Simulation summary

Calculations on Pt2HfAl in P63/mmc with r²SCAN yield a crystallographic density Dx of 14.66 g/cm3, an E_hull (compound itself excluded from the hull) of -67 meV atom⁻¹, an E_coh of 6.58 eV atom⁻¹ and an electronic DOS g(EF) of 0.42 per eV per atom.
Calculations on Pb2Ce2N2Se3 in R-3m (temperature: 600, bands: hse06, carriers: electrons, doping: 19) with phonons at Γ and the response to a field (r²SCAN) yield a low-frequency dielectric constant used as input to AMSET of 47.8 and an effective polar optical phonon energy of 28 meV.